Simulation summary

Task: estimate the r2SCAN+rVV10 shifted to the HSE06 gap result for LaYTe3 (Pnma).
Answer: refractive index for 589 nm light polarised parallel to the a-axis 3.75, refractive index for 589 nm light polarised parallel to the b-axis 3.72 and refractive index along the c axis at 589 nm 3.67

Q: What does r²SCAN give for O4SeYb (Cmcm)?
A: The average net Bader charge per Yb atom is 1.83 e, the average net Bader charge per Se atom is 2.79 e and the average net Bader charge per O atom is -1.15 e.

Task: estimate the r2SCAN+rVV10 result for C13H10O4S2 (P21/m).
Answer: c-axis hole effective mass 0.81 m_0, m_h* (∥ b) 2.0 m_0 and hole effective mass along the a axis 47 m_0

Q: What does r²SCAN give for CrMnP2Sr (I-4m2)?
A: The average net Bader charge per Sr atom is 1.46 e, the average net Bader charge per Cr atom is 0.83 e, the average net Bader charge per Mn atom is 0.73 e and the average net Bader charge per P atom is -1.51 e.

Q: What does r²SCAN give for Al4Hf2Mo3 (Fmmm)?
A: The average Bader volume of Hf is 15.9 Å3, the average Bader volume of Mo is 19.9 Å3 and the average Bader volume of Al is 16.1 Å3.

Q: What does r2SCAN+rVV10 give for C4H10Cl2N2NiO2 (P21/c)?
A: The volume magnetization μ_0M is 0.10 T.

Task: estimate the r2SCAN+rVV10 result for C10H7BrClNO (P-1).
Answer: G-modulus 6.1 GPa, elastic modulus 15.5 GPa, Poisson ratio (ν) 0.28, ρ 1.91 g cm⁻³, bulk modulus −V(∂P/∂V) 11.4 GPa and A_U 4.3

Q: What does r²SCAN give for ErP5O14 (Pnma)?
A: The closest P–O contact distance is 1.46 Å and the closest Er–O contact distance is 2.24 Å.

Task: estimate the r²SCAN result for La2ScSi2 (Immm).
Answer: average net Bader charge per La atom 1.18 e, average net Bader charge per Sc atom 1.04 e and average net Bader charge per Si atom -1.70 e

Q: What does r2SCAN+rVV10 give for C10H8Br2CdCl2N2 (P21/c)?
A: The average electron effective mass is 6.20 m_0.

Task: estimate the r²SCAN result for Mn(N2H4)(SO4) (Pccn).
Answer: antiferromagnetic-to-paramagnetic transition temperature 14 K, mean-field ordering temperature 22 K, Weiss temperature -25 K, magnon bandwidth W 2.4 meV, fastest spin-wave speed 1.5 km s⁻¹ and lowest magnon velocity 0.69 km s⁻¹

Task: estimate the r²SCAN result for AlO6TeY (P-31c).
Answer: linear pressure coefficient of E_g 42.0 meV/GPa, calculated hydrostatic deformation potential of the gap (dE_g/dlnV) -6.80 eV, calculated a_V (lowest direct gap) -7.18 eV and bulk modulus −V(∂P/∂V) 162 GPa